RPBE//rev-vdW-DF2 gives AlH2(Me-amd) adsorbed on the Al/Ni-terminated (110) surface of NiAl (Me-amd: N,N'-dimethylacetamidinate) (remark: the same calculation in rev-vdW-DF2 missed its lab check on binding energies) a ΔG of adsorption at 200 °C and a pressure of 10 Pa, harmonic adsorbate model of -0.01 eV and a ΔG of adsorption at 300 °C and a pressure of 10 Pa, harmonic adsorbate model of 0.26 eV.

optB88-vdW//rev-vdW-DF2 gives AlCl2F adsorbed on Al-terminated Ni2Al3(10-11) (remark: the same calculation in rev-vdW-DF2 missed its lab check on binding energies) a ΔG of adsorption at 200 °C and a pressure of 10 Pa, harmonic adsorbate model of -1.37 eV, a ΔG of adsorption at 300 °C and a pressure of 10 Pa, harmonic adsorbate model of -1.11 eV and a ΔG of adsorption at 400 °C and a pressure of 10 Pa, harmonic adsorbate model of -0.86 eV.

optB88-vdW//rev-vdW-DF2 predicts that AlH2(MeCp) adsorbed on Al-terminated D023-ZrAl3(110) (remark: the same calculation in rev-vdW-DF2 missed its lab check on binding energies) has a ΔG of adsorption at 200 °C and a pressure of 10 Pa, harmonic adsorbate model of -1.11 eV, a ΔG of adsorption at 300 °C and a pressure of 10 Pa, harmonic adsorbate model of -0.81 eV and a ΔG of adsorption at 400 °C and a pressure of 10 Pa, harmonic adsorbate model of -0.52 eV.

rev-vdW-DF2 gives Al(C2H5)F2 on Al/Ru-terminated RuAl(110) (remark: this method missed its lab check on binding energies) a ΔG of adsorption at 200 °C and a pressure of 10 Pa, harmonic adsorbate model of -0.44 eV, a ΔG of adsorption at 300 °C and a pressure of 10 Pa, harmonic adsorbate model of -0.15 eV and a ΔG of adsorption at 400 °C and a pressure of 10 Pa, harmonic adsorbate model of 0.14 eV.